Calculated properties

1. monoclinic In2Al4N3As3 in No. 8: MACE-MPA-0 (machine-learned potential) energy of formation -0.47 eV per atom
2. tetragonal rubidium thallium oxide RbTlO in No. 129: PBEsol+D3(BJ) computed band gap 0.69 eV
3. PbSiC2 in R3m, on the lattice of SnSiC2: DFT-PBEsol computed band gap 0.61 eV
4. MgSiPAs in R3m, -3% biaxial strain in the (0001) plane: PET-MAD-S 1.6 (machine-learned potential) energy relative to the unstrained cell 13.80 meV/atom, mean in-plane stress, positive in tension -3.383 GPa
5. orthorhombic indium sodium selenide InNa3Se2 in No. 47: MACE-MPA-0 (machine-learned potential) volume 33.3 Å³ per atom
6. monoclinic In3AlPAs3 in No. 6: SCAN (remark: doubtful: it includes the strain energy of another functional's geometry) energy of formation -0.40 eV per atom
7. zinc-blende boron monophosphide in No. 216: AM05 Poisson's ratio (Hill average) 0.136, Vickers hardness (empirical estimate) 23.86 GPa, longitudinal speed of sound in a polycrystal 11.29 km/s, transverse speed of sound in a polycrystal 7.325 km/s, elastic Debye temperature 1051 K [measured: Poisson's ratio 0.19, microindentation hardness 32 GPa (sphalerite, 100 g load), Debye temperature 980 K (sphalerite, approximate, low-temperature form)]
8. tetragonal cesium gold bromide Cs2AuBr4 in No. 139: SevenNet-l3i5 (machine-learned potential) energy of formation -1.20 eV per atom